transition-state theory on r²SCAN+rVV10 (no better than guessing on published processes) run on bare Mo(110) surface relative to amorphous SiO2 with 4.1 OH nm⁻², initial uptake of TaCl5 with no inhibitor, precursor pressure of 10 Pa (remark: this method missed its lab check on sticking probabilities; first steps on ideal surfaces, not a film's selectivity; one patch of a glass that a learned potential made; the slab has a lower form; this approach missed its lab check on selectivity; uptake on Mo(110) may be too high) finished: log10 of the uptake rate on Mo(110) over that on SiO2 (250 °C) = 0.0, log10 of the uptake rate on Mo(110) over that on SiO2 (400 °C) = 0.2, log10 of the uptake rate on Mo(110) over that on SiO2 (550 °C) = 0.4